Calculated properties

Formula, Symmetry, System, Functional, Lowest zone-center optical phonon frequency (negative if imaginary) [cm^-1]
Cu2MgGeS2Te2, Fmm2, on the lattice of Cu2CdGeS2Te2, DFT-r2SCAN, 58.97
orthorhombic AgPbS₂SeY, Cmcm, -, CAM-B3LYP, -53.19